Crystal  Space group  Case  Method  Remark  Average nearest-neighbour interatomic distance [Å]  Height difference between the highest and lowest nuclei in the film [Å]  Shortest interatomic distance d_min [Å]
Cr1 Fe2 (101̄0)  P3̄m1  film 3.4 angstroms in thickness  PBEsol  doubtful  2.283  2.098  2.233